HSE06-D3(BJ)//r²SCAN+rVV10 predicts that the reaction Cu* + Htfac(g) → Cu(tfac)* + H* (on O) (tfac = trifluoroacetylacetonate) at a top Cu atom (originally bonded to 1 O) on bare Cu2O(111) surface (surface area of 1.24 nm² per cell) (remark: not checked against measurements) has a reaction energy of the ligand's uptake of -1.47 eV.

LC-ωPBE-D3(BJ)/SMD//B3LYP-D4 gives the aqueous cleavage of the Si-O bond of Si(CH=CH2)(OH)2-OSiH3 (a cluster model of a low-k film or a silane's monolayer) by HF (3 extra explicit H2O, [etchant] = 1 M, associative pathway) (remark: this method missed its lab check; the change with temperature is unreliable) a log10 of the Eyring rate per bond in s⁻¹ (80 °C, 1 mol/L of etchant) of 3.2.

transition-state theory on HSE06-D3(BJ)//r²SCAN+rVV10 gives the reaction [C6H6N]* + Mo(C6H6)2 → [C6H6N]Mo(C6H6)* + C6H6 at a full inhibitor layer of aniline (bound by aniline + OH* → C6H6N* + H2O; 4.5 per nm²) on OH-terminated amorphous Al2O3 (7.2 OH nm⁻²) (1.11 nm² supercell, gas pressure 10 Pa) (remark: not checked against measurements; a higher saddle may lie on the way; a structure isn't fully relaxed; from a constrained structure, not a true saddle; one patch of a glass that a learned potential made; the slab has a lower form; with estimated vibrations) a log10 of the net rate per site in s⁻¹, ignoring competing reactions (150 °C) of -59.3, a log10 of the net rate per site in s⁻¹, ignoring competing reactions (250 °C) of -47.8 and a log10 of the net rate per site in s⁻¹, ignoring competing reactions (350 °C) of -39.9.

LAK on r²SCAN geometries gives a Ga atom (bonded to 4 O; 2.98 Å from the defect) at interstitial H (charge -1; as a hydroxyl; nearest metals Ga at 2.3 Å, Zn at 2.5 Å, Ga at 2.8 Å, Zn at 2.8 Å and Ga at 2.9 Å) in amorphous phase of In-Ga-Zn-O with 1:3:2 cation stoichiometry (remark: such values missed their lab check; a learned potential made the glass; metals trap two of the electrons, and in HSE06 such forms are almost never as stable as charge +1) a quadrupole coupling C_Q of ⁷¹Ga of 19.1 MHz.

ωB97M-V//ωB97X-D3(BJ) predicts that the reactant complex of the gas-phase abstraction WF6 + CH3 → WF5 + CH3F (doublet) (remark: not checked against measurements; strong spin-orbit coupling is left out) has an enthalpy at 298 K relative to the separated reactants of 0.5 kJ/mol.

rev-vdW-DF2 predicts that CH2CCCCH2 adsorbed on Ru/Si-terminated CsCl-type RuSi(110) has a zero-point energy change on adsorption of 0.08 eV, a net Bader charge on the adsorbate of -1.56 e, a work function change on adsorption (one adsorbate per 0.97 nm²) of -0.53 eV and a highest harmonic wavenumber of the adsorbate of 3092 cm-1.

rev-vdW-DF2 on r²SCAN+rVV10 geometries gives one Ar atom in SiBCN glass (H atomic fraction 8%, model stoichiometry Si28B24N54C8H10) (at the limiting constriction of one cell, ringed by 5 Si, 4 B, 1 C and 8 N atoms, centre 1.71 Å from the nearest atom of the unperturbed matrix, nearest contact Ar–H at 1.91 Å) (remark: not checked against measurements; the glass is a bond-switching model) a barrier to permeation (highest point of the easiest path through the glass, relative to the free gas) of 0.80 eV and a barrier to diffusion (highest point of the easiest path through the glass, relative to the lowest site) of 1.07 eV.

DFT-LDA gives oxygen-deficient wurtzite Zn0.67Mg0.33O (4.17% of O sites vacant, no charge compensation) (fully relaxed, single Zn32Mg16O46 SQS) (remark: the same calculation in r2SCAN+rVV10 missed its lab check) an optical permittivity perpendicular to c of 4.17 and an optical permittivity along c of 4.29.

PBEsol on HSE06 geometries predicts that a defect pair of Cu in an interstitial position and an Al-on-Si substitution in quartz (SiO2) (P3221, trigonal) (charge -1, spin 1/2, about C2 symmetry, nucleus: O with 2 Si at 1.60 to 1.72 Å, 2.54 Å from the atom with the most spin, mean of 2 alike) (remark: this charge is never the stable one) has an isotropic ¹⁷O hyperfine coupling a of -102 MHz, an axial ¹⁷O hyperfine coupling b (A∥ = a + 2b) of -23.1 MHz, a quadrupole coupling eQVzz/h of ¹⁷O of -4.21 MHz and a net spin on the atom (in its Voronoi cell) of 0.151 electrons.

r²SCAN gives an O atom (bonded to 4 In at 2.14 to 2.27 Å) in amorphous oxide of In and Ga in the atomic ratio 1:1 (pristine, quenched model 3) (remark: such values missed their lab check; a learned potential made the glass) a quadrupole coupling C_Q of ¹⁷O of 2.03 MHz and a field-gradient asymmetry η of 0.17.

r²SCAN+rVV10 gives a Cl atom (bonded to Nb, and to Ru of the surface; one of 2 alike) of intact adsorbed NbCl5 on adsorbate-free Ru(0001) (at a coverage of 0.99/nm²) a bond length Cl-Nb of 2.41 Å, a bond length Cl-Ru (to the surface) of 2.42 Å and a height above the adsorbate-free surface's top heavy atom of 2.5 Å.

r²SCAN predicts that an O atom (bonded to 4 Zn; 2.66 Å from the defect) at an O vacancy holding one H (charge -1; as H on metal; the missing O was bonded to 4 Zn; nearest metals Zn at 1.9 Å, Zn at 2.1 Å, Zn at 2.1 Å, Zn at 2.8 Å and Zn at 3.0 Å) in amorphous phase of In-Ga-Zn-O with 1:1:4 cation stoichiometry (remark: not checked against measurements; a learned potential made the glass; it may ionize in a larger cell; metals trap two of the electrons, and in HSE06 such forms are almost never as stable as charge +1; without the cell's charged background, about 0.2 eV higher per unit of positive charge; with the core hole its sign may differ) has an initial-state O 1s binding-energy shift (relative to its element's mean in the defect-free film) of 0.24 eV and an initial-state O 1s binding-energy shift (relative to the same atom without the defect) of -0.01 eV.

HSE06 on r²SCAN geometries predicts that the IDB* configuration of the (11-20) inversion domain boundary in GaP (P63mc, hexagonal) (spacing between periodic images d = 29 Å) (remark: not checked against measurements) has a calculated band gap without the fault of 2.176 eV.

r²SCAN ΔSCF predicts that a defect pair of a vacant P site and a vacant In site in cubic InP (F-43m, cubic) (charge -2, atom: In with 4 P at 2.52 to 2.59 Å, 4.0 Å from the defect) (remark: such values missed their lab check, which had only other elements; one k-point can split like atoms by about 0.3 eV) has a core-level In 3d binding-energy shift (relative to the perfect crystal) of -0.72 eV, an initial-state part of the In 3d shift (relative to the perfect crystal) of -0.70 eV and a final-state (screening) part of the In 3d shift (relative to the perfect crystal) of -0.02 eV.

r²SCAN predicts that a Zn atom (bonded to 4 O at 1.90 to 2.06 Å) in low-density non-crystalline InGaZnO4 (mass density 5.24 g/cm³) (pristine, quenched model 2) (remark: such values missed their lab check; a learned potential made the glass) has a quadrupole coupling C_Q of ⁶⁷Zn of -20.0 MHz and a field-gradient asymmetry η of 0.49.

ωB97M-V//PBE0-D3(BJ) gives the gas-phase reaction CoCp(CO)2 + H2O → Co(OH)(CO)2 + CpH (remark: not checked against measurements; the products need a change of spin; the barrier from the reactants' complex may be much higher) an activation enthalpy at 298 K (one step, from separated reactants) of 165.3 kJ/mol, a Gibbs energy of activation at 298 K and 1 bar (one step, from separated reactants) of 208 kJ/mol, a Gibbs energy of activation at 500 K and 1 bar (one step, from separated reactants) of 239 kJ/mol and a Gibbs energy of activation at 700 K and 1 bar (one step, from separated reactants) of 269 kJ/mol.

HSE gives hydrogen-occupied oxygen vacancy (one H) in a-In-Ga-Zn-O, metal atomic ratio In:Ga:Zn = 4:2:3 (site-averaged value) (remark: a learned potential made the glass; not checked against measurements; the RPA puts such levels lower in energy; leaves out sites that trap nothing, so probably too deep for the whole film; some of its traps are shallow in r2SCAN, and may ionise in a larger cell) a transition level below conduction band (+1/-1) of -0.81 eV and a transition level below conduction band (+1/-1, after any downhill hop at each charge) of -0.94 eV.

ωB97M-V/SMD//B3LYP-D4 with no outer waters gives C3H8NO2⁺ in water (singlet, protonated at amine N and carboxyl O; ligand, in any protonation state: L-alaninate) a HOMO energy of -11.170 eV, a LUMO energy (may be a diffuse state) of 0.853 eV, a continuum solvation energy of -316.4 kJ/mol and a dipole moment (about the center of mass) of 7.42 D.

transition-state theory with Eckart tunneling on ωB97M-V//ωB97X-D3(BJ) gives the gas-phase reaction MoO2Br2 + Si(NH2)(OSiH3)3 → MoO(NHSi(OSiH3)3)(OH)Br2 (second reactant: a molecular model of an amino group on oxide; surface modeled: silicon oxynitride) (remark: not checked against measurements; another of the model's groups binds in the highest saddle, which may lie too low) a log10 of the rate constant in cm³ molecule⁻¹ s⁻¹ (100 °C, high-pressure limit) of -29.6, a log10 of the rate constant in cm³ molecule⁻¹ s⁻¹ (200 °C, high-pressure limit) of -27.2, a log10 of the rate constant in cm³ molecule⁻¹ s⁻¹ (300 °C, high-pressure limit) of -25.6 and a log10 of the rate constant in cm³ molecule⁻¹ s⁻¹ (400 °C, high-pressure limit) of -24.4.

HSE06 ΔSCF on r²SCAN+rVV10 geometries predicts that a surface O atom (bonded to 2 H and Zn; donating an H bond to F, donating an H bond to O; 0.6 Å above the adsorbate-free surface's top heavy atom) beside reacted HF (split into F (on Zn) and H (on O)) on hydroxyl-terminated wurtzite ZnO(0001) with bridging OH at a surface density of 5.6 nm⁻² (at a coverage of 0.92/nm²) (remark: its lab check passed, but had no case like this; the slab has an unscreened polarization field; the slab's own field lowers the top's lines by roughly 0.2 eV against the substrate's; other products may be lower) has a core-level O 1s binding energy (from the vacuum level of the adsorbate-free surface, calibrated to one measured line) of 535.83 eV and a core-level O 1s binding-energy shift (relative to the substrate's own line) of 2.71 eV.

r²SCAN gives Cl replacing Ni at the Σ9 (221) symmetric tilt boundary about [1-10] in CsCl-type NiAl (solute at the most compressed Ni site of the GB, 1 atom per 0.74 nm²) (remark: not checked against measurements) a segregation energy from a substitutional site in bulk NiAl (negative if bound) of -0.75 eV.

RPBE on rev-vdW-DF2 geometries predicts that single Y atom on free-standing ML 1H-TaS2 with one empty S column (remark: the same calculation in r2SCAN+rVV10 missed its lab check) has an energy relative to the free atom (at the transition state for passing through) of -3.17 eV and an energy relative to an adatom on the pristine sheet (at the transition state for passing through) of 2.70 eV.

PBEsol + Boltzmann transport with a constant relaxation time gives CaGe2 (P63mc) (r2SCAN structure) (remark: the same calculation in r2SCAN missed its lab check on Hall coefficients for a constant mean free path; the mean Hall coefficient's sign depends on the scattering that is assumed) an ordinary weak-field Hall coefficient at 295 K (negative if electron-like) (field along a) of 15.6 ×10⁻¹⁰ m³/C, an ordinary weak-field Hall coefficient at 295 K (negative if electron-like) (field along c) of -25.5 ×10⁻¹⁰ m³/C and an ordinary weak-field Hall coefficient at 295 K (negative if electron-like) (averaged over directions) of 1.92 ×10⁻¹⁰ m³/C.

HSE06 (partly with r²SCAN force constants) + T-matrix and Boltzmann transport predicts that a P-on-N substitution in wurtzite GaN (neutral defects, 1 × 10²⁰ cm⁻³, directionally averaged) (remark: the same calculation in r2SCAN missed its lab check) has a lattice thermal conductivity at 300 K (free paths limited by boundaries to 20 nm) of 17.9 W/(m K), a lattice thermal conductivity at 300 K (free paths limited by boundaries to 100 nm) of 42.4 W/(m K) and a lattice thermal conductivity at 300 K (free paths limited by boundaries to 1000 nm) of 90.3 W/(m K).

optB88-vdW//rev-vdW-DF2 gives the elementary step CH3CH2CH2* + * → CH3CHCH2* + H* on C54-TiSi2(111) with Si termination (remark: not checked against measurements) a reaction energy (each species adsorbed separately) of 0.40 eV.

optB88-vdW//r²SCAN+rVV10 predicts that the reaction SiMe3(NMe2) → C5H14NSi* + H* (by C-H scission; SiMe3(NMe2) = (dimethylamino)trimethylsilane) on Co(0001), with a full layer of H in fcc hollows (0.84 nm² cell) (remark: r2SCAN+rVV10 missed its lab check on barriers) has an activation barrier (from the adsorbed state) of 1.96 eV and a transition-state energy (relative to the separated reactants) of 1.19 eV.

RPBE//rev-vdW-DF2 gives CH3OH* dissociation to CH2OH* + H* on F/Mo(110) with 10.7 F atoms/nm² (in-plane cell area 1.12 nm²) (remark: not checked against measurements; the layer rearranges into a lower form than its reference; the layer rearranges into a higher form than its reference, and a lower one may exist; the layer has a lower arrangement that the search missed) a reaction energy (each species adsorbed separately) of -0.21 eV.

HISS gives a Si vacancy near the interface of SiO2 on 4H-SiC(11-20) (6.8 Å into the 4H-SiC from interface 2, at a site bonded to 4 C) (remark: one site in one model; the defect moves or rebonds away from this site; the same calculation in HSE06 missed its lab check) an effective correlation energy U (charge +1) of 0.85 eV, an effective correlation energy U (charge 0) of -0.32 eV and an effective correlation energy U (charge -1) of 0.83 eV.

ωB97M-V//ωB97X-D3(BJ) gives the gas-phase dissociative electron attachment e⁻ + CrO2Br → CrOBr + O⁻ (remark: not checked against measurements; unsure, as CCSD(T) disagrees; the double hybrid and the other functionals disagree) a thermochemical threshold energy at 0 K of 2.70 eV.

rev-vdW-DF2 predicts that SiH2F2 adsorbate on CoSi2(111), Si-terminated has a zero-point energy change on adsorption of 0.02 eV, a net Bader charge on the adsorbate of -0.05 e, a work function change on adsorption (one adsorbate per 1.12 nm²) of 0.32 eV and a highest harmonic wavenumber of the adsorbate of 2214 cm-1.

r²SCAN with HSE06 band edges predicts that a Sb-on-C substitution in 4H-SiC (at the 2b Wyckoff position with 4 Si nearest neighbours, average distance 1.88 Å) (remark: a further charge may be stable; this method missed its lab check) has a highest stable charge of 1 e and a lowest stable charge of 0.00 e.

detailed balance with unit sticking on r²SCAN+rVV10//rev-vdW-DF2 predicts that surface-bound CH4 on (10-11)-oriented hexagonal MoSi2 with silicon termination (remark: the same calculation in rev-vdW-DF2 missed its lab check on binding energies) has a log10 of the desorption rate constant in s⁻¹ (200 °C) of 11.2, a log10 of the desorption rate constant in s⁻¹ (300 °C) of 11.3 and a log10 of the desorption rate constant in s⁻¹ (400 °C) of 11.3.